1. orthorhombic RbOH (rubidium hydroxide) (space group Cmcm, no. 63), +1.5% shear strain between [010] and [001]: GGA-PBE (remark: doubtful) orientationally averaged effective hole mass (harmonic average) 2.104 m₀
2. orthorhombic Sr2ScTaO6 (space group Amm2, no. 38), +1.8% shear strain between [001] and [100]: GGA-PBEsol (remark: doubtful) orientationally averaged effective hole mass (harmonic average) 1.512 m₀
3. tetragonal Hf3TiO8 (space group I-42m, no. 121): LAK orientationally averaged effective hole mass (harmonic average) 1.710 m₀
4. monoclinic HfTi3O8 (space group C2/m, no. 12): GGA-PBEsol orientationally averaged effective hole mass (harmonic average) 2.923 m₀
5. GaAl2PAs2 (space group Cm), -2.25% biaxial strain in the (001) plane, other dimensions held: AM05 orientationally averaged effective hole mass (harmonic average) 0.244 m₀
6. trigonal Ga3Al2InN6 (space group P31m, no. 157): rev-vdW-DF2 orientationally averaged effective hole mass (harmonic average) 0.468 m₀
7. triclinic Cd3Br4Cl2 (space group P-1, no. 2), -2.4% biaxial strain in the (100) plane: r²SCAN+D3(BJ) (remark: doubtful) orientationally averaged effective hole mass (harmonic average) 1.194 m₀
8. tetragonal Li2TaAsO6 (space group P4/m, no. 83): BLYP+U (remark: doubtful) orientationally averaged effective hole mass (harmonic average) 1.962 m₀
9. cubic Mg3Y2As4 (space group P-43m, no. 215), +0.75% biaxial strain in the (001) plane: GGA-PBE orientationally averaged effective hole mass (harmonic average) 0.486 m₀, energy difference ΔE with respect to the unstrained lattice 0.811 meV atom⁻¹, direction-averaged in-plane stress σip (positive for tension) 0.601 GPa
10. tetragonal YSc2InN4 (space group I-4m2, no. 119): rVV10 orientationally averaged effective hole mass (harmonic average) 0.424 m₀
11. antifluorite sodium selenide, +1% biaxial strain in the (110) plane: GLLB-SC (remark: doubtful) orientationally averaged effective hole mass (harmonic average) 1.287 m₀
12. monoclinic GeSi2O6 (space group C2, no. 5), +2.4% uniaxial strain along [001]: LDA (remark: doubtful) orientationally averaged effective hole mass (harmonic average) 3.863 m₀
13. orthorhombic Pb2ZrSnO6 (space group Pmm2, no. 25), +1.5% uniaxial strain along [100]: GGA-PBE (remark: doubtful) orientationally averaged effective hole mass (harmonic average) 1.733 m₀
14. rhombohedral Pb2ZrTiO6 (PZT 50/50) (space group R3m, no. 160), +0.8% biaxial strain in the (0001) plane: LDA orientationally averaged effective hole mass (harmonic average) 0.589 m₀, energy difference ΔE with respect to the unstrained lattice 1.588 meV atom⁻¹, direction-averaged in-plane stress σip (positive for tension) 2.429 GPa
15. tetragonal magnesium orthotitanate, -1.5% biaxial strain in the (001) plane: GGA-PBE orientationally averaged effective hole mass (harmonic average) 1.918 m₀
16. orthorhombic Sn2SiGeO8 (space group Immm, no. 71), +1% biaxial strain in the (001) plane: GGA-PBEsol orientationally averaged effective hole mass (harmonic average) 1.403 m₀
17. CdI2-type magnesium iodide, -1.2% biaxial strain in the (0001) plane: vdW-DF2 orientationally averaged effective hole mass (harmonic average) 0.619 m₀, energy difference ΔE with respect to the unstrained lattice 1.779 meV atom⁻¹, direction-averaged in-plane stress σip (positive for tension) -0.699 GPa
18. tetragonal BiLiOS (space group P4/nmm, no. 129): PBE+D3(BJ) (remark: doubtful) orientationally averaged effective hole mass (harmonic average) 0.956 m₀
19. InCl3 (space group R-3c): revTPSS orientationally averaged effective hole mass (harmonic average) 1.096 m₀
20. triclinic SiGeO4 (space group P1, no. 1): GGA-PBE (remark: doubtful) orientationally averaged effective hole mass (harmonic average) 5.552 m₀
21. monoclinic Y2Al3BN6 (space group Cm, no. 8), at 1.5 GPa: GGA-PBE (remark: doubtful) orientationally averaged effective hole mass (harmonic average) 3.615 m₀
22. monoclinic In2GeSiO7 (space group Cm, no. 8), +0.75% uniaxial strain along [100]: PBE+D3(BJ) (remark: doubtful) orientationally averaged effective hole mass (harmonic average) 1.714 m₀
23. monoclinic Sc5GaN6 (space group C2/m, no. 12), on the lattice of Sc5InN6: GGA-PBEsol orientationally averaged effective hole mass (harmonic average) 0.428 m₀
24. monoclinic PbSrZr2O6 (space group Cm, no. 8): GGA-PBEsol (remark: doubtful) orientationally averaged effective hole mass (harmonic average) 1.546 m₀